First-principles data

Within HSE06, Pd on In's site in bixbyite In2O3 (Ia-3) (charge 0, spin 1/2, on the In site with 6 O at a mean 2.18 Å, about Ci symmetry, nucleus: In with 6 O at 2.14 to 2.24 Å, 3.35 Å from the atom with the most spin, mean of 2 alike, the lower in axial coupling's size of 2 such) is found to have a NQCC of ¹¹⁵In of 148 MHz, an asymmetry parameter η of 0.86, an atomic spin population (Voronoi partitioning) of -0.001 electrons and a net s-electron spin within the atom's projector augmented-wave sphere of -0.001 electrons.